At the HSE06 level, ordered Ba$_{0.25}$Ca$_{0.75}$O (No. 65) shows an a of 7.112 Å, a unit-cell parameter b of 10.03 Å, a c-axis lattice parameter of 3.528 Å, a ρ of 4.245 g cm⁻³, an average nearest-neighbor distance ⟨d$_{NN}$⟩ of 2.456 Å and a shortest O–neighbor distance in the first coordination shell of 2.402 Å.

According to PBEsol, AgCuGa$_2$Te$_3$Se (No. 7) has a compression modulus of 53 GPa.

According to LDA, Ti5CuNi2 (I4/mmm) has a near-Fermi-level density of states (DOS, window half-width ≈ 0.4 eV) of 1.522 states/eV per atom.

At the SevenNet-0 (machine-learned potential) level, Ti$_5$ZnGe$_2$ (No. 139) shows a lowest zone-centre optic mode frequency (negative when imaginary) of 105.2 cm^-1.

At the HSE06+D3 level, C$_5$H$_8$NO$_3$PSe (No. 14) shows a ρ of 1.964 g cm⁻³, an average nearest-neighbor distance ⟨d$_{NN}$⟩ of 1.163 Å, an a of 8.024 Å, a unit-cell parameter b of 11.09 Å, a c-axis lattice parameter of 9.150 Å and a cell angle beta (conventional cell) of 94.39 °.

At the MACE-MPA-0 (machine-learned potential) level, stannite-type Cu$_2$CdSiTe$_4$ (under biaxial strain of -4.5% in the (100) plane) shows an average volume per atom of 28.0 Å^3/atom.

At the PBEsol level, LaZnGa (No. 194) shows an E$_{form}$ of -0.53 eV atom⁻¹.

According to r2SCAN, TaNbCN (No. 5) has an average volume per atom of 11.1 Å^3/atom.

At the LAK level, ordered MoS$_{0.5}$Te$_{1.5}$ (No. 187) (P3m1-type order, 12% pairs of dissimilar atoms) (remark: doubtful: it includes the strain energy of another functional's geometry) shows an E$_{form}$ of -0.34 eV atom⁻¹.

At the optPBE-vdW level, CdMg$_2$ZnS$_4$ (No. 156) shows an E$_{form}$ of -1.22 eV atom⁻¹.

According to MACE-MPA-0 (machine-learned potential), Mg$_2$ZrGeO$_6$ (No. 146) has a compression modulus of 169 GPa.

At the EAM (force field) level, Co$_2$AgAl (No. 123) shows a stiffness matrix element C44 of 71.69 GPa, a Poisson's ratio (Voigt–Reuss–Hill average) of 0.342, an isotropic aggregate V$_P$ of 5.267 km/s, a shear sound speed (polycrystalline) of 2.582 km/s and a Debye characteristic temperature from elastic data of 356.9 K.